tetragonal copper manganese indium sulfide (CuMn$_2$InS$_4$) (I$\bar{4}$2m), constrained to the CuMn$_2$InSe$_4$ lattice / GGA-PBEsol / electron band mass: 0.27 m₀
orthorhombic Ca2 Cd1 P1 Sb1 (Cmc2$_1$), uniaxially strained by -1% along [100] / r²SCAN (remark: doubtful) / electron band mass: 0.32 m₀
PdGeS2Se (C2/m), +1.5% biaxial strain in the (010) plane, other dimensions held / rev-vdW-DF2 / electron band mass: 0.38 m₀
C18H10S4 (P-1) / SCC-DFTB+LJ (tight binding) / electron band mass: 2.84 m₀